Within one-shot HSE06 on r2SCAN+rVV10 orbitals and geometries, a free-standing (110) slab of polar orthorhombic (Pca21) Hf$_{0.5}$Zr$_{0.5}$O$_{2}$ with 8 cation layers (polar axis c, Hf and Zr in alternate planes, with 1 NH3 taken up on each face per 37 Å² cell) (remark: not checked against measurements; sensitive to the arrangement of H) is found to have a ΔIP vs. bare film (bulk VBM reference, mean of both surfaces) of 0.04 eV.
Within one-shot HSE06 on r2SCAN+rVV10 orbitals and geometries, an M-phase (P21/c) ZrO$_{2}$ (010) film with 6 layers of metal ions and vacuum on both sides (with 1 HF taken up on each face per 27 Å² cell) (remark: not checked against measurements; sensitive to the arrangement of H) is found to have a ΔIP vs. bare film (bulk VBM reference, mean of both surfaces) of -0.24 eV.
Within one-shot HSE06 on r2SCAN+rVV10 orbitals and geometries, a free-standing (111) film of 5 cation layers cut from monoclinic (P21/c) HfO2 (with 2 H2O taken up on each face per 49 Å² cell) (remark: not checked against measurements; sensitive to the arrangement of H) is found to have a ΔIP vs. bare film (bulk VBM reference, mean of both surfaces) of -0.50 eV.
an unsupported 6-cation-layer slab model of the rutile (P42/mnm) TiO$_{2}$ (100) surface (2×2 cell, with 1 NH3 taken up on each face per 54 Å² cell) was studied in one-shot HSE06 on r2SCAN+rVV10 orbitals and geometries (remark: not checked against measurements; sensitive to the arrangement of H), where its ΔIP vs. bare film (bulk VBM reference, mean of both surfaces) equals -1.21 eV.
Within one-shot HSE06 on r2SCAN+rVV10 orbitals and geometries, a β-Ga$_{2}$O$_{3}$($\bar{2}$01) slab in vacuum (6 cation layers, bulk space group C2/m) (indexed on a 12.2 × 3.0 × 5.8 Å cell, 2×1 cell, with 2 × (O replaced by NH) on each face per 45 Å² cell) (remark: not checked against measurements; sensitive to the arrangement of H) is found to have a ΔIP vs. bare film (bulk VBM reference, mean of both surfaces) of -1.34 eV.
Within one-shot HSE06 on r2SCAN+rVV10 orbitals and geometries, an unsupported monoclinic θ-Al$_{2}$O$_{3}$(100) film (C2/m, 6 cation layers) (indexed on a 11.8 × 2.9 × 5.6 Å cell, 2×1 cell, with 2 HCl taken up on each face per 33 Å² cell) (remark: not checked against measurements; some molecules are loosely bound and turn easily; sensitive to the arrangement of H) is found to have a ΔIP vs. bare film (bulk VBM reference, mean of both surfaces) of 1.97 eV.